Within OFR2, hexagonal YV6Sn6 intermetallic (P6/mmm) is found to have a density of states within about 0.4 eV of the Fermi energy of 0.614 states/eV per atom.
monoclinic ordered Cs0.4Li0.6Br (C2/m) was studied in GGA-PBEsol, where its computed largest energy gap near the Fermi level equals 4.358 eV and its computed ε(lowest unoccupied) − ε(highest occupied) equals 4.358 eV.
The (11-20) face of hexagonal Ru2CoNi intermetallic (P-6m2) (slab thickness = 7.8 Å) was studied in r2SCAN meta-GGA, where its magnetic moment equals 0.8 Bohr magnetons per atom.
Within r2SCAN+SOC, a neutral La-site vacancy (14-fold site) in orthorhombic lanthanum tin germanide La5SnGe2 (Fmmm) (calculated in a cell of 32 atoms) is found to have a density of states within about 0.4 eV of the Fermi energy of 0.939 states/eV per atom.
Within r2SCAN+D3(BJ), O substituting for F in SrCuF4 (I4/mcm) (1 in 16) is found to have a substitution energy of 3.4 eV.
I incorporated on the Te sublattice in tetragonal BeTe (beryllium telluride) (P4_2/mnm) (substituted fraction x = 1/16) was studied in r2SCAN meta-GGA, where its substitution energy equals 2.1 eV.
a (1 0 0)-oriented tetragonal LaZnPO surface (P4/nmm) (slab thickness = 10.0 Å) was studied in N12-SX, where its computed bandgap energy equals 1.7 eV. Experiment gives bulk LaZnPO (P4/nmm) a band gap of 1.5 eV (approximate).
Os substituting for Fe (next to 8 Fe) in D03 Fe3Ga (Fm-3m) (1 in 24) was studied in r2SCAN+rVV10, where its density of states within about 0.4 eV of the Fermi energy equals 0.756 states/eV per atom, its spin polarization near the Fermi level equals -54.25 %, its net magnetic moment of the simulation cell (spin only) equals 59.81 Bohr magnetons and its highest spin moment of any atom equals 2.749 Bohr magnetons.
Within WC, Sr incorporated on the Ca sublattice (4-fold site) in orthorhombic calcium palladium nitride Ca4PdN2 (Cmcm) (substituted fraction x = 1/16) is found to have a computed largest energy gap near the Fermi level of 0.557 eV and a computed ε(lowest unoccupied) − ε(highest occupied) of 0.557 eV.
The (1 0 0) face of tetragonal V2Sn intermetallic (I4/mmm) (slab thickness = 4.8 Å) was studied in mBEEF (remark: doubtful: it includes the strain energy of another functional's geometry), where its surface energy equals 2.1 J m-2.
tetragonal BeSiSb2 (I-42d) was studied in HSE06 hybrid DFT, where its computed largest energy gap near the Fermi level equals 0.933 eV and its computed ε(lowest unoccupied) − ε(highest occupied) equals 0.933 eV.
Within PBEsol+D3, the (010) surface of Lu2Si2O7 (P21/c) (5.3 Å film) is found to have an ionization energy of 6.2 eV.
Within r2SCAN-L, Cu substituting for Si in HfPtSi (Pnma) (1 in 8) (remark: doubtful: it includes the strain energy of another functional's geometry) is found to have a substitution energy of 1.5 eV.
The (1 0 0) face of tetragonal Ti2Ni2Ga intermetallic (P4/mbm) (slab thickness = 10.0 Å) was studied in GGA-PBEsol, where its surface energy equals 2.4 J m-2.
GaAlAsSb (Pmm2) was studied in r2SCAN meta-GGA, where its formation enthalpy equals -0.4 eV atom⁻¹.
A (100)-oriented film of zirconium germanide Zr2Ge (around 8 Å in thickness) was studied in GGA-PBEsol, where its unit-cell edge length a equals 3.898 Å, its b-axis lattice constant equals 15.33 Å, its average nearest-neighbor distance ⟨dNN⟩ equals 2.775 Å and its z_max − z_min of the atomic positions equals 6.469 Å.